clean TiN(100), reaction MoCl5 → MoCl4* + Cl* at a full inhibitor layer of isopropanol (bound by iPrOH → C3H7O* + ½ H2; 5.0 per nm²), 1.78 nm² cell by rev-vdW-DF2//r2SCAN+rVV10 (remark: not checked against measurements; from a constrained structure, not a true saddle) => energy of the transition state with respect to the separated reactants -1.18 eV, ΔE_TS = E_TS(with inhibitor) − E_TS(without inhibitor), best site on each surface 3.65 eV
a-Al₂O₃ with 7.2 F/nm², reaction Hf(NEtMe)4 → Hf(NEtMe)3* + NEtMe* (Hf(NEtMe)4 = tetrakis(ethylmethylamido)hafnium), 2.22 nm² cell, gas at 10 Pa by transition-state theory on optB88-vdW//r2SCAN+rVV10 (remark: r2SCAN+rVV10 missed its lab check on sticking probabilities; one patch of a glass that a learned potential made; the slab has a lower form) => log10(k_rev/s⁻¹) at 250 °C -6.8, log10 of the reactive sticking coefficient at 250 °C 0.0
hydroxylated wurtzite ZnO(0001), with 5.6 bridging OH per nm², tricarbonyl(trimethylenemethane)ruthenium adsorbed on a full inhibitor layer of (dimethylamino)trimethylsilane (bound by SiMe3(NMe2) + H* → SiC3H9* + C2H7N; 2.8 per nm²), less one molecule per cell,, 1.44 nm² cell by transition-state theory on HSE06-D3(BJ)//r2SCAN+rVV10 (remark: not checked against measurements; the polar slab has an unscreened field; with estimated vibrations) => activation energy of non-dissociative desorption at 250 °C (Arrhenius) 0.75 eV, log10 of the molecular desorption rate constant in s⁻¹ at 150 °C 8.6, log10 of the molecular desorption rate constant in s⁻¹ at 250 °C 10.4, log10 of the molecular desorption rate constant in s⁻¹ at 350 °C 11.5
bare Ru(0001), reaction C8H18O3P* + H2O → OctPO3H2 + OH* at a full inhibitor layer of octylphosphonic acid (bound by OctPO3H2 → PC8H18O3* + ½ H2; 5.7 per nm²), 1.57 nm² cell, gas at 10 Pa by transition-state theory on optB88-vdW//r2SCAN+rVV10 (remark: r2SCAN+rVV10 missed its lab check on layers' densities and losses; a higher saddle may lie on the way; includes a rearrangement of the surface; other bonds change too) => activation energy for reaction out of the adsorbed state from the Arrhenius equation at 250 °C 3.09 eV, lg(k/s⁻¹) for the reaction starting from the adsorbed state, 250 °C -17.2
methyl-functionalized amorphous SiO₂ (model of SiOCH) with 2.8 Si-CH₃/nm² and 1.4 OH/nm², bis(N,N'-diisopropylacetamidinato)cobalt adsorbed, 1.45 nm² cell, gas at 10 Pa by transition-state theory on r2SCAN+rVV10 (remark: not checked against measurements; one patch of a glass that a learned potential made; the slab may have a lower form) => log10 of the equilibrium fractional coverage by the intact molecule at 250 °C, ignoring reactions -6.4
clean W(110) surface, H2O adsorbed on a full inhibitor layer of trimethoxy(phenyl)silane (bound by SiPh(OMe)3 → SiC9H13O3* + ½ H2; 1.3 per nm²), 1.48 nm² cell by r2SCAN+rVV10 (remark: includes a rearrangement of the surface; some of the layer's molecules broke further as it was packed) => adsorption-induced change in cell dipole moment, positive with the positive end outward -0.02 e Å, adsorbate-induced work function shift 0.03 eV, zero-point energy (ZPE) contribution to the adsorption energy 0.10 eV, harmonic adsorption entropy at 250 °C and 1 bar -149 J/(mol K)
clean Cu(111) surface, reaction CoCp(CO)2 → Co(CO)2* + C5H5* (CoCp(CO)2 = dicarbonyl(cyclopentadienyl)cobalt) at a full inhibitor layer of aniline (bound by aniline → C6H6N* + ½ H2; 5.4 per nm²), 1.48 nm² cell, gas at 10 Pa by transition-state theory on rev-vdW-DF2//r2SCAN+rVV10 (remark: not checked against measurements; a surface atom is drawn up, over an unknown barrier; from a constrained structure, not a true saddle; its electronic state is in doubt; with estimated vibrations) => activation energy for reaction out of the adsorbed state from the Arrhenius equation at 250 °C 3.01 eV, lg(k/s⁻¹) for the reaction starting from the adsorbed state, 250 °C -16.4, log10 of the reactive sticking coefficient at 250 °C -31.2
native oxide of molybdenum, modeled as amorphous MoO₃ with 4.1 OH per nm², reaction MoCl5 → MoCl4* + Cl* at a full inhibitor layer of pyridine (bound by pyridine → C5H4N* + H*; 2.0 per nm²), less one molecule per cell,, 1.46 nm² cell by optB88-vdW//r2SCAN+rVV10 (remark: not checked against measurements; in the adsorbed product the ligand only bridges to the surface; one patch of a glass that a learned potential made) => ΔE_r for forming the adsorbed products from the non-interacting reactants -1.56 eV
unpassivated (111)-oriented CoSi₂ with a terminal Si-Co-Si trilayer, reaction [C4H9S]* + HfCl4 → Cl* + [C4H9S]HfCl3 at a full inhibitor layer of butanethiol (bound by BuSH → C4H9S* + H*; 3.6 per nm²), less one molecule per cell,, 1.10 nm² cell, gas at 10 Pa by transition-state theory on optB88-vdW//r2SCAN+rVV10 (remark: not checked against measurements; with estimated vibrations) => common logarithm of the net per-site reaction rate in s⁻¹ at 150 °C, competition from other reactions ignored -7.0, common logarithm of the net per-site reaction rate in s⁻¹ at 250 °C, competition from other reactions ignored -4.5, common logarithm of the net per-site reaction rate in s⁻¹ at 350 °C, competition from other reactions ignored -2.8
clean Pt(111) surface, reaction [C5H4N]* + Ru(tmm)(CO)3 → [C5H4N]Ru(tmm)(CO)2* + CO (Ru(tmm)(CO)3 = tricarbonyl(trimethylenemethane)ruthenium) at a full inhibitor layer of pyridine (bound by pyridine → C5H4N* + ½ H2; 4.2 per nm²), less one molecule per cell,, 1.67 nm² cell, gas at 10 Pa by transition-state theory on r2SCAN+rVV10 (remark: not checked against measurements; from a constrained structure, not a true saddle; the final products' energy is unknown; with estimated vibrations) => common logarithm of the net per-site reaction rate in s⁻¹ at 150 °C, competition from other reactions ignored -38.4, common logarithm of the net per-site reaction rate in s⁻¹ at 250 °C, competition from other reactions ignored -31.4, common logarithm of the net per-site reaction rate in s⁻¹ at 350 °C, competition from other reactions ignored -26.7
monoclinic HfO₂(001) after amination to coverages of 3.8 nm⁻² bridging NH₂ and 3.8 nm⁻² bridging OH, reaction O-H* + HfCl4 → O-HfCl3* + HCl at a full inhibitor layer of aniline (bound by aniline + NH2* → C6H6N* + NH3; 3.8 per nm²), less one molecule per cell,, 1.06 nm² cell, gas at 10 Pa by transition-state theory on optB88-vdW//r2SCAN+rVV10 (remark: not checked against measurements; from a constrained structure, not a true saddle; the products lie above the transition state; the slab has a lower form; with estimated vibrations) => activation energy for reaction out of the adsorbed state from the Arrhenius equation at 250 °C 0.91 eV, lg(k/s⁻¹) for the reaction starting from the adsorbed state, 250 °C 4.8, log10 of the reactive sticking coefficient at 250 °C 0.0
clean Mo(110) surface, reaction MoF6 → MoF5* + F* at a full inhibitor layer of 3-hexyne (bound by hexyne → C6H9* + ½ H2; 3.3 per nm²), 1.54 nm² cell, gas at 10 Pa by transition-state theory on r2SCAN+rVV10 (remark: not checked against measurements; from a constrained structure, not a true saddle; the rate leaves out the wait in a deeper state, so may be far too fast; the top may be a constrained point on the way into the layer; with estimated vibrations) => log10(k_rev/s⁻¹) at 400 °C 0.1